Simulation summary

Within r²SCAN, ordered Hf0.5Zr1.5Ga (space group Fmm2, orthorhombic) (remark: metallic, and in good metals electrons carry most of the heat) is found to have an electronic thermal conductivity by Wiedemann Franz at 300 K of 19 W/(m K), a bulk over shear modulus of 1.85, a longitudinal sound speed of 4.95 km/s, a transverse sound speed of 2.77 km/s, a mean sound speed of 3.09 km/s, a Debye temperature of 338 K and a minimum lattice thermal conductivity of 0.79 W/(m K).

Mg2In3Sn2 (space group P-1, triclinic) was studied in r²SCAN, where its calculated band gap with spin-orbit coupling equals 0.00 eV.

Within r²SCAN+rVV10, CsScUSe5 (space group Cmcm, orthorhombic) is found to have an energy of formation of -1.58 eV per atom.

La2AgZn4Ga3 (space group P-4m2, tetragonal) was studied in r²SCAN, where its electrons per atom (filled shells, La 5d) equals 2.4, its band centre from the Fermi level (filled shells, La 5d) equals -2.10 eV, its electrons per atom (filled shells, La 4f) equals 0.2, its band centre from the Fermi level (filled shells, La 4f) equals -1.53 eV, its electrons per atom (filled shells, Ag 4d) equals 9.8 and its band centre from the Fermi level (filled shells, Ag 4d) equals -5.05 eV.

C32H30Fe2N4O2 (space group P-1, triclinic) was studied in r²SCAN+rVV10, where its electrons per atom (filled shells, N 2p) equals 3.2, its band centre from the valence band top (filled shells, N 2p) equals -5.36 eV, its electrons per atom (filled shells, H 1s) equals 0.7, its band centre from the valence band top (filled shells, H 1s) equals -6.70 eV, its electrons per atom (filled shells, Fe 3d) equals 6.7 and its band centre from the valence band top (filled shells, Fe 3d) equals -0.60 eV.

CoIn6Bi2 (space group P-62m, hexagonal) was studied in r²SCAN+rVV10, where its states at Fermi level with spin-orbit coupling equals 0.54 per eV per atom.

Within r²SCAN+U, Ca3EuCl4F4 (space group P4mm, tetragonal) is found to have a mean spins with what they induce (Eu) of 6.99 μB.

SrMgRh (space group Pnma, orthorhombic) was studied in r²SCAN, where its wavelength (dip in reflectance) equals 400 nm and its reflectance (dip in reflectance) equals 50 %.

Within r²SCAN, V4Cr2Al3C3 (space group C2/c, monoclinic) is found to have a volume of 11.7 Å³ per atom.

Within r²SCAN, Sr2Rh3PtAs4 (space group P-4m2, tetragonal) is found to have a reflectance (450 nm) of 39 %, a reflectance (550 nm) of 46 %, a reflectance (633 nm) of 49 % and a reflectance (650 nm) of 51 %.

Within r²SCAN, ZrTi5Sn3 (space group P63/mcm, hexagonal) is found to have a mean Bader basin volume (Zr) of 17.3 Å³, a mean Bader basin volume (Ti) of 13.8 Å³ and a mean Bader basin volume (Sn) of 28.0 Å³.

Sr5Pd2Zn5 (space group C2/m, monoclinic) was studied in r²SCAN, where its resistivity times mean free path along worst axis equals 28.4 ×10⁻¹⁶ Ω m².

ordered Cs0.4Li0.6I (space group C2/m, monoclinic) was studied in HSE06, where its calculated least direct gap equals 4.96 eV, its calculated band gap with spin-orbit coupling equals 4.67 eV and its calculated least direct gap with spin-orbit coupling equals 4.67 eV.

Within r²SCAN, Sc4RuZnGa2 (space group R-3m, rhombohedral) is found to have a calculated band gap of 0.00 eV.

Te (space group R-3m) was studied in r²SCAN+rVV10, where its mean Bader basin volume (Te) equals 31.9 Å³.

Within HSE06, Mg14NiVO16 (space group P4/mmm) is found to have a sizes of the largest moments within atomic spheres (V) of 2.19 μB and a sizes of the largest moments within atomic spheres (Ni) of 1.69 μB.